Calculated properties

amorphous SiO2 (4.1 OH/nm²), etch step (*O)3Si(OH) + HF(g) → (*O)3SiF + H2O(g) (HF replacing OH), at one SiO₄ unit with initial-state Si–O distances of 1.59, 1.61, 1.64 and 1.65 Å, lateral cell area 1.45 nm²
functional: transition-state theory on HSE06-D3(BJ)//r2SCAN+rVV10
remark: r2SCAN+rVV10 missed its lab check on barriers; a lower path may exist; one patch of a glass that a learned potential made; one site of one small amorphous model; the surface is metastable, as it has a lower form
lg(r/s⁻¹) per free surface site at 250 °C, starting from the gas at a pressure of 1 Torr: -5.8
lg(r/s⁻¹) per free surface site at 600 °C, starting from the gas at a pressure of 1 Torr: -2.5
log10 of the surface reaction rate constant in s⁻¹ at 25 °C, from the adsorbed state: -12.5
log10 of the surface reaction rate constant in s⁻¹ at 250 °C, from the adsorbed state: -1.7
log10 of the surface reaction rate constant in s⁻¹ at 600 °C, from the adsorbed state: 4.1

H-terminated Ge(100)-(2×1) (one H per dimer atom), etch step (*Ge)2(*GeH)GeH + HF(g) → (*Ge)(*GeH)GeHF + *GeH (HF breaking the Ge-Ge back bond), simulation cell of 1.28 nm²
functional: transition-state theory on RPBE//r2SCAN+rVV10
remark: r2SCAN+rVV10 missed its lab check on barriers
log10 of the rate of passage through the TS in s⁻¹ per free site from the gas-phase reactant at 1 Torr and 25 °C: -24.2
log10 of the rate of passage through the TS in s⁻¹ per free site from the gas-phase reactant at 1 Torr and 250 °C: -12.5
log10 of the rate of passage through the TS in s⁻¹ per free site from the gas-phase reactant at 1 Torr and 600 °C: -6.1

Cl-covered Si(001)-2×1 with rebonded SB steps, reaction SiCl2(g) + Cl* → SiCl3* (insertion in a surface bond) at a surface Si atom that is rebonded to a step, 4.73 nm² cell
functional: transition-state theory on rev-vdW-DF2//r2SCAN+rVV10
remark: not checked against measurements
log rate (base 10, s⁻¹ per free site) with the gas at 1 Torr as the initial state, at 400 °C: 0.4
log rate (base 10, s⁻¹ per free site) with the gas at 1 Torr as the initial state, at 600 °C: 0.6
log rate (base 10, s⁻¹ per free site) with the gas at 1 Torr as the initial state, at 800 °C: 0.8
log rate (base 10, s⁻¹ per free site) with the gas at 1 Torr as the initial state, at 1000 °C: 0.9
log10 of the surface reaction rate constant in s⁻¹, starting from the adsorbed state, at 400 °C: 8.5
log10 of the surface reaction rate constant in s⁻¹, starting from the adsorbed state, at 600 °C: 9.5

otherwise H-covered Si(110), reaction SiHCl3(g) → SiHCl2* + Cl* (dissociative adsorption) at two bonded surface atoms (bare Ge and bare Ge), 1.25 nm² cell
functional: transition-state theory on RPBE//r2SCAN+rVV10
remark: r2SCAN+rVV10 missed its lab check on barriers
log rate (base 10, s⁻¹ per free site) with the gas at 1 Torr as the initial state, at 400 °C: -6.4
log rate (base 10, s⁻¹ per free site) with the gas at 1 Torr as the initial state, at 600 °C: -4.7
log rate (base 10, s⁻¹ per free site) with the gas at 1 Torr as the initial state, at 800 °C: -3.5
log rate (base 10, s⁻¹ per free site) with the gas at 1 Torr as the initial state, at 1000 °C: -2.7